HfF4 (100) surface, reaction Hf* + 4 F* + 2 CH4(g) → Hf vacancy + HfF2(CH3)2(g) + 2 HF(g) at a top Hf atom (originally bonded to 6 F), simulation cell with a 1.52 nm² cross-section parallel to the surface; RPBE//r2SCAN+rVV10 (remark: r2SCAN+rVV10 missed its lab check on which materials etch); overall reaction energy per atom removed 5.35 eV
rutile TiO2 with 1 Mg for Ti and 1 O vacancy in 8 formula units, lowest arrangement found, (110) film at +2% biaxial strain, space group P1, the ideal rutile cell's axes a ≤ b; r2SCAN+rVV10 (remark: not checked against measurements; for one orientation of the dopants; the cell is polar, so this may be a frozen ferroelectric's response; undoped rutile TiO2 comes out much too soft; includes local shifts around the defects); ionic polarization from formal charges 13.6 μC/cm²
amorphous Al2O3 surface bearing 7.2 OH groups per nm², tetrakis(dimethylamido)zirconium adsorbed, cell footprint 1.11 nm²; r2SCAN+rVV10 (remark: not checked against measurements; crowded by its periodic images; includes a surface proton's move; one patch of a glass that a learned potential made; the slab has a lower form); molecular adsorption energy (negative if bound) -2.23 eV
amorphous Ta2O5 surface bearing 4.7 OH groups per nm², reaction [C4H9S]* + Hf(NMe2)4 → NMe2* + [C4H9S]Hf(NMe2)3 (Hf(NMe2)4 = tetrakis(dimethylamido)hafnium) at a full inhibitor layer of butanethiol (bound by BuSH + OH* → C4H9S* + H2O; 3.1 per nm²), cell footprint 1.27 nm²; HSE06-D3(BJ)//r2SCAN+rVV10 (remark: not checked against measurements; one patch of a glass that a learned potential made; the slab has a lower form); reaction energy (from the separated reactants to the separated products) -0.02 eV
fluorite-type cobalt disilicide, boron at the silicon position; DFT (PBEsol) (remark: not checked against measurements); change in formation energy at a hydrostatic volume change of -1.5% -106 meV; change in formation energy at a hydrostatic volume change of +1.5% 98 meV; change in formation energy at -2% biaxial strain in the (001) plane -111 meV; change in formation energy at +2% biaxial strain in the (001) plane 102 meV; change in formation energy at -1% strain under uniaxial stress along [100] -16 meV; change in formation energy at +1% strain under uniaxial stress along [100] 16 meV
Al(Me-amd)I2 adsorption on the Al/Ir-terminated (110) surface of IrAl, Me-amd: N,N'-dimethylacetamidinate; rev-vdW-DF2 (remark: an adsorbate has partly split; some starts fell apart, so it may be short-lived); shortest bond from adsorbate Al to surface Ir 2.38 Å; shortest bond from adsorbate Al to surface Al 2.94 Å; shortest bond from adsorbate N to surface Al 2.01 Å; shortest bond from adsorbate N to surface Ir 2.28 Å; shortest bond from adsorbate I to surface Ir 2.81 Å; shortest bond from adsorbate I to surface Al 3.08 Å
amorphous In-Ga-Zn oxide (In:Ga:Zn = 3:1:2), In atom (bonded to 6 O; to 5 O without the defect; 2.82 Å from the defect) at interstitial H (charge -1; as a hydroxyl; nearest metals Zn at 2.4 Å, Zn at 2.4 Å, Zn at 2.5 Å, In at 2.8 Å and In at 2.9 Å); LAK on r2SCAN geometries (remark: such values missed their lab check, which had only other elements; a learned potential made the glass; metals trap two of the electrons, and in HSE06 such forms are almost never as stable as charge +1); quadrupole coupling C_Q of ¹¹⁵In 218 MHz
rhombohedral PZT 50/50 (Pb2ZrTiO6) in No. 160, tantalum at an interstitial site; HSE06 hybrid DFT (remark: a lower state may be missing; the guest may have taken a host atom's site; spin-orbit coupling matters here, and is left out; less sure for a partly filled d or f shell; the host's gap is unsure; this method missed its lab check); transition level above valence band (+4/+3) 3.18 eV; transition level below conduction band (+4/+3) 0.75 eV
amorphous-phase InGaZnO4, Ga atom (bonded to 4 O; 2.84 Å from the defect) at interstitial H (charge -1; as H on metal; nearest metals Zn at 1.7 Å, Zn at 1.7 Å, Ga at 2.8 Å, Zn at 3.4 Å and Ga at 3.5 Å); LAK on r2SCAN geometries (remark: such values missed their lab check; a learned potential made the glass; usually not the lowest form at this charge; includes a lasting rearrangement of the glass); quadrupole coupling C_Q of ⁷¹Ga 23.7 MHz
wurtzite gallium nitride, defect pair of a gallium-site vacancy and silicon at the gallium position, charge -1, spin 1/2, about C1 symmetry, nucleus: N with 3 Ga at 1.92 to 1.93 Å, with the most spin; HSE06 hybrid DFT; principal ¹⁴N hyperfine value (smallest in size) -1.36 MHz; principal ¹⁴N hyperfine value (middle in size) -1.43 MHz; principal ¹⁴N hyperfine value (largest in size) 115 MHz; core-polarization part of the isotropic ¹⁴N hyperfine coupling -39.5 MHz
orthorhombic zirconium monosilicide (ZrSi) in No. 63, paired Zr and Si vacancies; r2SCAN + transition-state theory with r2SCAN vibrations (remark: this method missed its lab check on diffusion in compounds); log10 of the defect's own diffusion coefficient in cm²/s at 300 °C (along a) -19.3
gas-phase dissociative electron attachment e⁻ + MoCl4(NCMe)2 → MoCl4(NCMe)⁻ + MeCN, NCMe: acetonitrile; B2GP-PLYP-D3(BJ)//ωB97X-D3(BJ) (remark: not checked against measurements); thermochemical threshold energy at 0 K -1.76 eV
gas-phase reaction SiMe3Cl + HF → SiMe3F + HCl; PBE0-D3(BJ) (remark: not checked against measurements; the barrier from the reactants' complex may be much higher); activation enthalpy at 298 K (one step, from separated reactants) 105.5 kJ/mol; activation entropy at 298 K and 1 bar (one step, from separated reactants) -134 J/(mol K)
β-Si3N4(0001) with 6.0 OH and 6.0 NH per nm², full inhibitor layer of trimethoxy(propyl)silane (bound by Si(nPr)(OMe)3 + H* → SiC5H13O2* + CH4O), 1.50 nm² cell, 2.0 molecules per nm²; optB88-vdW//r2SCAN+rVV10 (remark: r2SCAN+rVV10 missed its lab check on layers' densities and losses; the slab has a lower form; this layer may not form); mean reaction energy per molecule -1.01 eV; reaction energy of putting back the most weakly held molecule -1.24 eV
H-terminated Si0.5Ge0.5(100)-(2×1) (one H per dimer atom), C atom (in C6H18HfN3; bonded to 3 H and N; one of 6 alike) of the adsorbed product of the step Si-H* + Hf(NMe2)4 → Si-Hf(NMe2)3* + HNMe2, surface coverage 0.82 nm⁻²; HSE06 ΔSCF on r2SCAN+rVV10 geometries (remark: its lab check passed, but had no case like this; one random arrangement of the alloy; the product may have lower forms); core-level C 1s binding energy (from the vacuum level of the adsorbate-free surface, calibrated to one measured line) 290.81 eV
breakup of the free negative ion RuH(PF3)2⁻ into Ru(PF3)2⁻ and H fragments; ωB97M-V//ωB97X-D3(BJ) (remark: not checked against measurements); dissociation energy at 0 K 3.04 eV
aqueous cleavage of the Si-O bond of SiF2-O in the ring SiF2O(SiH2O)4 (a cluster model of SiO2) by F⁻, associative attack at 1 molar etchant, with 3 more water molecules included explicitly; r2SCAN-D4/SMD//B3LYP-D4 (remark: this method missed its lab check); Gibbs energy of the reactant complex relative to the separated reactants (25 °C) 19.9 kJ/mol; Gibbs energy of the first intermediate relative to the separated reactants (adduct, 25 °C) -16.8 kJ/mol; Gibbs energy of the second transition state relative to the separated reactants (Si-O forms, 25 °C) 2.8 kJ/mol; Gibbs energy of the second intermediate relative to the separated reactants (adduct, 25 °C) -7.8 kJ/mol; Gibbs energy of the third transition state relative to the separated reactants (3 H transfers, 25 °C) 18.7 kJ/mol; Gibbs energy of the third intermediate relative to the separated reactants (adduct, 25 °C) 16.9 kJ/mol
half-Heusler MgCuSb, cell and coordinates from the r²SCAN meta-GGA; r2SCAN meta-GGA; product ρλ of resistivity and mean free path (constant mean free path) 61.0 ×10⁻¹⁶ Ω m²
amorphous WO3, OH coverage 4.1 nm⁻² (native WOx model), bis(ethylcyclopentadienyl)ruthenium adsorbed on a full inhibitor layer of (dimethylamino)trimethylsilane (bound by SiMe3(NMe2) + H* → SiC3H9* + C2H7N; 2.7 per nm²), less one molecule per cell,, cell footprint 1.46 nm²; optB88-vdW//r2SCAN+rVV10 (remark: not checked against measurements; one patch of a glass that a learned potential made); molecular adsorption energy (negative if bound) -1.18 eV
gaseous SnCl2(PMe3)⁺, doublet, cation of: dichloro(trimethylphosphine)tin; ωB97X-D3(BJ); Hirshfeld charge on the Sn atom 0.51 e; Hirshfeld charge on each Cl atom -0.12 e; Hirshfeld charge on the trimethylphosphine ligand 0.73 e; Hirshfeld spin population on the Sn atom 0.59; Hirshfeld spin population on each Cl atom 0.12; Hirshfeld spin population on the trimethylphosphine ligand 0.17
the aqueous cleavage of the Si-N bond of Si(OH)2-NH in the ring Si(OH)2NH(SiH2NH)3 (a cluster model of silicon nitride) by F⁻, 3 further explicit waters, etchant at 1 mol/L, associative path; ωB97M-V/SMD//B3LYP-D4 (remark: this method missed its lab check); electronic energy of the reactant complex relative to the separated reactants -58.2 kJ/mol; electronic energy of the first transition state relative to the separated reactants (Si-F forms) -47.7 kJ/mol; electronic energy of the first intermediate relative to the separated reactants (adduct) -58.7 kJ/mol; electronic energy of the second transition state relative to the separated reactants (H transfer) -3.4 kJ/mol; electronic energy of the second intermediate relative to the separated reactants (adduct) -3.5 kJ/mol; electronic energy of the third intermediate relative to the separated reactants (adduct) -6.3 kJ/mol
gas-phase dissociation Co(MeCp) → Co + MeCp; ωB97M-V//ωB97X-D3(BJ) (remark: not checked against measurements; unsure, as CCSD(T) disagrees); bond dissociation energy at 0 K 2.92 eV
perovskite SrTiO3, (111) film at 0% biaxial strain, space group R3c; r2SCAN+rVV10 (remark: not checked against measurements; its symmetry isn't settled); share of O in the valence band edge 0.98; share of Ti in the conduction band edge 0.93
Cu2O(100) with 5.6 bridging OH per 100 Å² (model for the native oxide on copper), reaction [C4H12NSi]* + Ru(tmm)(CO)3 → [C4H12NSi]Ru(tmm)(CO)2* + CO (Ru(tmm)(CO)3 = tricarbonyl(trimethylenemethane)ruthenium) at a full inhibitor layer of bis(dimethylamino)dimethylsilane (bound by SiMe2(NMe2)2 + H* → SiC4H12N* + C2H7N; 1.4 per nm²), less one molecule per cell,, supercell area 1.43 nm², p_gas = 10 Pa; transition-state theory on HSE06-D3(BJ)//r2SCAN+rVV10 (remark: not checked against measurements; an unconfirmed saddle; with estimated vibrations); log10 of the rate constant of the reaction from the adsorbed state in s⁻¹ (250 °C) -9.1
lone Bi adatom on a suspended 1H-MoS2 sheet, one layer thick, with a 21.8° tilt boundary of pentagons and heptagons with S-S bonds; rev-vdW-DF2 on r2SCAN+rVV10 geometries (remark: not checked against measurements; assumes that the spin changes freely); barrier to pass through the sheet from where it lands 2.31 eV
clean Ru(0001) vs. amorphous Ta2O5 with 4.7 OH/nm², initial uptake of tricarbonyl(trimethylenemethane)ruthenium after the inhibitor trimethoxy(propyl)silane (100 Pa; a layer with a one-molecule gap in each cell wherever it stays), P_prec = 10 Pa; transition-state theory on optB88-vdW//r2SCAN+rVV10 (no better than guessing on published processes) (remark: r2SCAN+rVV10 missed its lab check on sticking probabilities; first steps on ideal surfaces, not a film's selectivity; one patch of a glass that a learned potential made; the slab has a lower form; this approach missed its lab check on selectivity; uptake on Ru(0001) may be too high; uptake on Ta2O5 may be too high); log10 of the uptake rate on Ru(0001) over that on Ta2O5 (150 °C) 8.1
interstitial In atom in Si-rich hydrogenated amorphous silicon nitride (a-SiN:H) containing 13 at.% H, ground-state site in each structural model, averaged over models; r2SCAN+rVV10 on r2SCAN geometries (remark: not checked against measurements; the glass is a bond-switching model; a charge between them is left out, as it didn't stay on the guest; inside a band); transition level above valence band (+3/+1) -0.38 eV
Si–Si bond rupture in aqueous medium with HF as the etching species (silicon represented by the cluster Si(SiH3)F2–SiH3), associative attack at 1 molar etchant, with 6 more water molecules included explicitly; ωB97M-V/SMD//B3LYP-D4 (remark: this method missed its lab check; in ωB97M-V/SMD it lies below a neighboring minimum, so is no barrier from that side); Gibbs energy of the third transition state relative to the separated reactants (2 H transfers, 25 °C) 54.1 kJ/mol
a free-standing (001) film of 6 cation layers cut from polar orthorhombic (Pca21) Hf0.5Zr0.5O2, polar axis c, Hf and Zr in alternate planes, with 1 × (O replaced by N on the positive face and H⁺ added on the negative face) per 26 Å² cell; HSE06 on r2SCAN+rVV10 geometries (remark: not checked against measurements; sensitive to the arrangement of H; the k-mesh can miss a band edge); electron affinity (from the bulk band edge, polarization's positive face) 3.23 eV; electron affinity (from the bulk band edge, polarization's negative face) 1.58 eV
clean Si(001)-2×1 at an in-plane strain of −3.0%, reaction In (adatom) + Si (top layer) → In (top layer) + Si (adatom) (an adatom's exchange into the top layer), cell cross-section 2.22 nm² parallel to the surface; transition-state theory on r2SCAN+rVV10 (remark: not checked against measurements); log10 of the rate constant of crossing the barrier in s⁻¹ (400 °C) -0.2; log10 of the rate constant of crossing the barrier in s⁻¹ (600 °C) 2.9; log10 of the rate constant of crossing the barrier in s⁻¹ (800 °C) 4.9; log10 of the rate constant of crossing the barrier in s⁻¹ (1000 °C) 6.2
Ti-segregated Mo(110)/wz-AlN(000-1) coincidence interface, N-terminated, area per solute 0.84 nm², supercell with 6:5 surface cells, rotation angle 19.5°, in-plane strains in AlN of 1.4% and -0.6%; r2SCAN meta-GGA (remark: this method missed its lab check; an idealized interface, with no sites tried inside the AlN; includes a transfer of charge that parted faces wouldn't have); Rice-Wang change in the work of separation per solute atom (negative if embrittling) (solute on the AlN fracture surface) -4.23 eV; change in the work of separation per area (solute on the AlN fracture surface) -0.80 J/m²
the reaction Ti(HI)NI2* → TiNI2* + HI* on N/Ti-terminated TiN(100); harmonic transition-state theory on optB88-vdW//rev-vdW-DF2 (remark: the same calculation in rev-vdW-DF2 missed its lab check on barriers; a bond is so stretched that an adsorbate may be little more than its pieces); log10 of the forward rate constant in s⁻¹ (200 °C) 10.2; log10 of the forward rate constant in s⁻¹ (300 °C) 10.6; log10 of the forward rate constant in s⁻¹ (400 °C) 10.9